Calculated properties

Compound	Space group	Case	Method	Result
Ga2In2SrBa3O10	P1, triclinic	-	DFT-PBEsol	electron effective mass 0.27 m_0
Cu2SrAs2(100) surface	P4/nmm, tetragonal	t_film = 8.5 Å	DFT-PBEsol	near-Fermi-level density of states (DOS, window half-width ≈ 0.2 eV) 0.475 states/eV per atom
Si5C	P-3m1, trigonal	Ge_C center, site fraction 1/6	DFT-r2SCAN	near-Fermi-level density of states (DOS, window half-width ≈ 0.4 eV) 0.054 states/eV per atom
CoK5SeO2	P4/mmm, tetragonal	neutral V_O center, 36-atom simulation cell	DFT-r2SCAN	net spin magnetic moment per cell 8 Bohr magnetons; maximum site-projected spin moment 1.838 Bohr magnetons